[HSE06-D3(BJ)//r2SCAN+rVV10] unpassivated surface of amorphous Al2O3, etch step CH2F2(g) → CH2F (on 1 Al and 1 O) + F (on 1 Al) (CH2F2 breaking its C-F bond), 1.11 nm² surface cell (remark: one patch of a glass that a learned potential made): computed gap of the thin slab with its surface states (before the step) = 5.36 eV, highest occupied level of the slab (before the step, relative to vacuum) = -8.05 eV, lowest unoccupied level of the slab (before the step, relative to vacuum) = -2.69 eV, computed gap of the thin slab with its surface states (at the transition state) = 3.60 eV, computed gap of the thin slab with its surface states (with the products adsorbed) = 5.49 eV
[HSE06-D3(BJ)//r2SCAN+rVV10] NH2/NH-terminated β-Si3N4(0001) (6.0 and 6.0 nm⁻², respectively), reaction N-H* + Al2Me6 → N-Al2Me5* + CH4 (first ligand exchange), 1.50 nm² supercell: computed gap of the thin slab with its surface states (before the step) = 4.14 eV, highest occupied level of the slab (before the step, relative to vacuum) = -4.87 eV, lowest unoccupied level of the slab (before the step, relative to vacuum) = -0.73 eV, computed gap of the thin slab with its surface states (after the step, with any gaseous product gone) = 4.13 eV, highest occupied level of the slab (after the step, with any gaseous product gone, relative to vacuum) = -5.28 eV, lowest unoccupied level of the slab (after the step, with any gaseous product gone, relative to vacuum) = -1.15 eV
[HSE06-D3(BJ)//r2SCAN+rVV10] H-covered AlN(000-1), reaction InCH3(g) + H* → InH(CH3)* (insertion in a surface bond) at a surface N atom, H on three top atoms in four, 1.00 nm² cell (remark: its k-points omit Γ, so the gap may be too wide): computed gap of the thin slab with its surface states (before the step) = 4.06 eV, highest occupied level of the slab (before the step, relative to vacuum) = -4.77 eV, lowest unoccupied level of the slab (before the step, relative to vacuum) = -0.71 eV, computed gap of the thin slab with its surface states (at the transition state) = 2.82 eV, computed gap of the thin slab with its surface states (with the products adsorbed) = 4.29 eV
[HSE06-D3(BJ)//r2SCAN+rVV10] fluorinated bixbyite Y2O3(111), with 3.1 bridging F per nm², etch step *YF2 + HF(g) → *YF2-F + H (on 1 O) (HF splitting its H-F bond), 1.94 nm² cell (remark: the product has a lower form): computed gap of the thin slab with its surface states (with the products adsorbed) = 5.17 eV